According to PBEsol, CsKSiF6 (space group F-43m, no. 216) has a lattice constant a of 8.557 Å, a density of 3.329 g/cm³, a mean distance to the nearest neighbour of 2.008 Å and a shortest distance between two atoms of 1.709 Å. According to LDA, AlBAs2 (space group R3m, no. 160) has a lattice constant a of 3.647 Å, a lattice constant c of 18.46 Å, a density of 4.396 g/cm³, a mean distance to the nearest neighbour of 2.162 Å and a shortest distance between two atoms of 2.054 Å. At the PBE level, Ce_{Al} (site 2 of 3) in Al2O3 (space group R-3, no. 148) (site fraction 1/16) shows a lattice constant a of 4.890 Å, a lattice constant c of 14.50 Å, a mean distance from the doped site to its 6 nearest neighbours of 2.273 Å and a change in volume per atom of 8.701 %. According to rev-vdW-DF2, In2Ga2As3Sb (space group P3m1, no. 156) has a lattice constant a of 4.256 Å and a lattice constant c of 14.17 Å. At the PBEsol level, Zr_{Ti} (site 1 of 2) in TiSi2C3 (space group P3m1, no. 156) (site fraction 1/8) shows a lattice constant a of 3.154 Å, a lattice constant c of 15.72 Å, a mean distance from the doped site to its 4 nearest neighbours of 2.104 Å and a change in volume per atom of 1.102 %. According to PBE, Ga_{Hg} (site 5 of 5) in Hg5Se2Te3 (space group Cm, no. 8) (site fraction 1/15) has a lattice constant a of 7.973 Å, a lattice constant b of 4.597 Å, a lattice constant c of 18.83 Å, a mean distance from the doped site to its 4 nearest neighbours of 2.697 Å and a change in volume per atom of -0.449 %. At the PBEsol level, merenskyite (PdTe2) (ε_biaxial = -1%, strain plane (0001)) shows a lattice constant a of 3.998 Å and a lattice constant c of 5.135 Å. Measurements on unstrained PdTe2 (CdI2 type, P-3m1) find a = 4.036, c = 5.128 Å. At the PBE level, Al_{Si} (site 3 of 4) in HfTiSi4 (space group Amm2, no. 38) (doped with 5% aluminum) shows a lattice constant a of 3.624 Å, a lattice constant b of 3.628 Å, a lattice constant c of 14.10 Å, a mean distance from the doped site to its 8 nearest neighbours of 2.685 Å and a change in volume per atom of 0.415 %. According to LDA, S substituting for N in HfZrCN (space group P3m1) (1 in 9) has a lattice constant a of 3.191 Å, a lattice constant c of 5.505 Å, a mean distance from the doped site to its 6 nearest neighbours of 2.433 Å and a change in volume per atom of 2.453 %. At the PBE level, wurtzite CdS (space group P6_3mc, no. 186) shows a lattice constant a of 4.200 Å, a lattice constant c of 6.835 Å, a density of 4.594 g/cm³, a mean distance to the nearest neighbour of 2.568 Å and a mean distance from Cd to its 4 nearest neighbours of 2.569 Å. In experiments on it, a = 4.14, c = 6.72 Å (wurtzite, 298 K) and the density is 4.82 g/cm³ (greenockite, hexagonal). At the PBE level, rock salt ZnO (space group Fm-3m, no. 225) shows a lattice constant a of 4.338 Å, a density of 6.620 g/cm³, a mean distance to the nearest neighbour of 2.169 Å and a shortest distance between two atoms of 2.169 Å. When it is measured, a = 4.275 Å (rocksalt, powder, 298 K, quenched to 1 bar, X-ray diffraction) and the density is 6.91 g/cm³ (rock salt). According to r2SCAN, Sb substituting for Pb (site 3 of 3) in Pb6SeTe5 (space group P-3m1) (1 in 18) has a lattice constant a of 4.580 Å, a lattice constant c of 22.32 Å, a mean distance from the doped site to its 6 nearest neighbours of 3.061 Å and a change in volume per atom of -0.580 %. According to r2SCAN, Mg_{Si} (next to 4 Si) in Ge2Si5C (space group I-4, no. 82) (site fraction 1/20) has a lattice constant a of 5.210 Å, a lattice constant c of 10.57 Å, a mean distance from the doped site to its 4 nearest neighbours of 2.520 Å and a change in volume per atom of 1.797 %. At the r2SCAN level, P_{Sn} (next to 1 Ge and 3 Sn) in SnGe3 (space group P3m1, no. 156) (doped with 11.1% phosphorus) shows a lattice constant a of 4.151 Å, a lattice constant c of 20.50 Å, a mean distance from the doped site to its 4 nearest neighbours of 2.520 Å and a change in volume per atom of -1.363 %. At the PBEsol level, TaAsP (space group C2/m, no. 12) shows a lattice constant a of 9.058 Å, a lattice constant b of 3.300 Å, a lattice constant c of 7.651 Å, a density of 9.485 g/cm³, a mean distance to the nearest neighbour of 2.536 Å and a β of the conventional cell of 118.6 °. At the PBE+D3(BJ) level, As substituting for Se in WVS3Se (space group P3m1) (1 in 4) shows a lattice constant a of 3.184 Å, a lattice constant c of 11.84 Å, a mean distance from the doped site to its 3 nearest neighbours of 2.557 Å and a change in volume per atom of -1.007 %.